Computed values

According to DFT-HSE06, La_{Hf} in baddeleyite-type HfO2 (charge +2, spin 3/2, about C1 symmetry) (remark: a lower, rearranged state exists) has a net spin on all the Hf atoms of -0.10 electrons, a net spin on all the La atoms of 0.04 electrons and a net spin on all the O atoms of 3.06 electrons.